DFT results

| crystal | case | theory | remark | ΔE_ads (negative means binding) [eV] |
|---|---|---|---|---|
| GaI3 adsorbed on the hydroxylated (0001) surface of α-Al2O3, with 15.3 bridging OH groups per nm² | non-dissociative adsorption, θ = 0.73 nm⁻² | ωB97M-V//r2SCAN+rVV10 | not checked against measurements; counts from the monomer, though the vapour can be largely dimers | -1.85 |